DFT results

Q: What does LAK give for Ge2PbS3 (P-3m1)?
A: The calculated bandgap is 0.6 eV.

Task: estimate the HSE06 result for the Co-Pt-Au-Ni compound Co2Pt4AuNi (P4mm) (remark: doubtful: it includes the strain energy of another functional's geometry).
Answer: formation energy -0.3 eV/atom

Task: estimate the HSE06+BSE result for rhombohedral perovskite KNbO3 (+0.75% shear strain between [11-20] and [1-100]).
Answer: lowest direct exciton binding energy 0.741 eV, lowest dipole-allowed exciton energy 4.142 eV and real part of the complex refractive index at 589 nm with excitonic effects 2.327
Measurements on unstrained KNbO3 (Amm2) find a refractive index of 2.23.

Task: estimate the SOGGA result for double perovskite Ca2CoWO6 (no spin) (remark: doubtful: it includes the strain energy of another functional's geometry).
Answer: E − E(FM start) 149.7 meV per Co atom